Calculated properties

Compound, Theory, Remark, Result
film of fcc Al(111) on orthorhombic SrV2O6(001), r2SCAN+rVV10 with HSE06 band edges, this method failed a lab check: a barrier's change between two metals on one substrate, Schottky barrier Φn 0.549 eV; Schottky barrier Φp 3.66 eV
film of tetragonal SrGa4(112) on hexagonal MoTe2(0001), r2SCAN+rVV10 with HSE06 band edges, this method failed a lab check: a barrier's change between two metals on one substrate, Schottky barrier Φn 0.256 eV; Schottky barrier Φp 0.952 eV
monolayer α-In2Se3 (octahedral In down) on a TaC(100) electrode, r2SCAN+rVV10 with HSE06 band edges, "the sheet didn't stay whole; this method failed a lab check: a barrier's change between two contacts, against spectra", Schottky barrier Φn -0.452 eV; Schottky barrier Φp 1.99 eV
monolayer GaS on a TiN(100) electrode, r2SCAN+rVV10 with HSE06 band edges, "this method failed a lab check: a barrier's change between two contacts, against spectra", Schottky barrier Φn 0.254 eV; Schottky barrier Φp 3.02 eV
Pt(111) on corundum-type In2O3(0001), r2SCAN+rVV10 with HSE06 band edges, -, Schottky barrier Φn 0.712 eV
Cd(0001) on corundum-type Al2O3(0001), r2SCAN+rVV10 with HSE06 band edges, -, Schottky barrier Φn 4.72 eV
film of bcc Na(110) on pyrochlore Ca2Nb2O7(110), r2SCAN+rVV10 with HSE06 band edges, this method failed a lab check: a barrier's change between two metals on one substrate, Schottky barrier Φn 0.122 eV; Schottky barrier Φp 2.81 eV
film of C40 NbGe2(10-10) on tetragonal MgF2(110), r2SCAN+rVV10 with HSE06 band edges, this method failed a lab check: a barrier's change between two metals on one substrate, Schottky barrier Φn 2.09 eV; Schottky barrier Φp 7.55 eV
Zr0.9Be0.1O1.9/4H-SiC heterojunction, r2SCAN with hybrid band edges, a learned potential made the glass; this method failed a lab check: barrier for electrons, conduction band offset (Zr0.9Be0.1O1.9 relative to 4H-SiC) 0.379 eV
Pm-3m SmRh(110) on Fm-3m GeTe(110), r2SCAN+rVV10 with HSE06 band edges, this method failed a lab check: a barrier's change between two metals on one substrate; 4f levels left out, Schottky barrier Φn 0.376 eV; Schottky barrier Φp -0.0948 eV
film of cubic TiN(100) on orthorhombic PbBr2(100), r2SCAN+rVV10 with HSE06 band edges, this method failed a lab check: a barrier's change between two metals on one substrate, Schottky barrier Φn 0.503 eV; Schottky barrier Φp 3.01 eV
Pm-3m LaPd3(100) on Fd-3m ZnCr2O4(100), r2SCAN+rVV10 with HSE06 band edges, this method failed a lab check: a barrier's change between two metals on one substrate, Schottky barrier Φn 2.17 eV; Schottky barrier Φp 2.09 eV
film of cubic LaSn3(100) on tetragonal SnO2(100), r2SCAN+rVV10 with HSE06 band edges, this method failed a lab check: a barrier's change between two metals on one substrate, Schottky barrier Φn -0.669 eV; Schottky barrier Φp 3.52 eV
TaGe2 contact to GaSb(110), r2SCAN with HSE06 band edges, this method failed a lab check: a barrier's change between two contacts on one III–V crystal; this method failed a lab check: a barrier's change between two nitrides or other such compounds on Si or Ge, Schottky barrier Φn 0.363 eV; Schottky barrier Φp 0.174 eV
film of cubic YPd3(100) on emplectite BiCuS2(001), r2SCAN+rVV10 with HSE06 band edges, this method failed a lab check: a barrier's change between two metals on one substrate, Schottky barrier Φn 0.0315 eV; Schottky barrier Φp 1.17 eV
Fm-3m TiC(100) on P-4m2 InGaSb2(112) [zincblende (110)], r2SCAN+rVV10 with HSE06 band edges, this method failed a lab check: a barrier's change between two metals on one substrate, Schottky barrier Φn -0.212 eV; Schottky barrier Φp 0.325 eV
film of fcc Ag(111) on cubic InAs(111)A, r2SCAN+rVV10 with HSE06 band edges, this method failed a lab check: a barrier's change between two metals on one substrate, Schottky barrier Φn -0.266 eV; Schottky barrier Φp 0.556 eV
Pnma PdSi(011) on P6322 CaTa4O11(11-22), r2SCAN+rVV10 with HSE06 band edges, this method failed a lab check: a barrier's change between two metals on one substrate, Schottky barrier Φn 0.479 eV; Schottky barrier Φp 4.47 eV
film of hexagonal C(0001) on hexagonal K3Sb(0001), r2SCAN+rVV10 with HSE06 band edges, this method failed a lab check: a barrier's change between two metals on one substrate, Schottky barrier Φn 0.648 eV; Schottky barrier Φp 0.221 eV
film of cubic TiW(111) [bcc (111)] on monoclinic CaGa4O7(20-1), r2SCAN+rVV10 with HSE06 band edges, this method failed a lab check: a barrier's change between two metals on one substrate, Schottky barrier Φn 0.212 eV; Schottky barrier Φp 4.27 eV
film of hexagonal Mg(0001) on hexagonal SrIn2P2(0001), r2SCAN+rVV10 with HSE06 band edges, this method failed a lab check: a barrier's change between two metals on one substrate, Schottky barrier Φn 0.724 eV; Schottky barrier Φp 0.279 eV
Ce(001) on LiYF4(101) (scheelite structure), r2SCAN+rVV10 with HSE06 band edges, -, Schottky barrier Φn 2.62 eV
"film of tetragonal TaO2(100) on cubic HfO2(111), coincidence cell 2", r2SCAN+rVV10 with HSE06 band edges, this method failed a lab check: a barrier's change between two metals on one substrate, Schottky barrier Φn 1.52 eV; Schottky barrier Φp 3.92 eV
Pnnm CuSe2(010) on R-3m RbSmS2(10-14), r2SCAN+rVV10 with HSE06 band edges, this method failed a lab check: a barrier's change between two metals on one substrate; 4f levels left out, Schottky barrier Φn 2.23 eV; Schottky barrier Φp 0.856 eV